First-principles data

Calculations on Co2(SeO3)F2 (Pnma) (at 600 K) with r2SCAN+U yield a median mean free path of heat-carrying phonons of 14 nm, a median phonon group velocity (heat-carrying modes) of 2.8 km/s and a median τ of heat-carrying phonons of 4.5 ps.
Calculations on monoclinic TeSe5 (C2) with r2SCAN and r2SCAN+rVV10 yield a high-frequency dielectric constant ε∞ of 12.9, a phonon contribution to the static permittivity of 2.30, a real part of the refractive index of 3.59, a double refraction of 0.800, a normal-incidence reflectivity from ε∞ of 0.318 and an electronic polarizability of 31.9 Å³ per formula unit.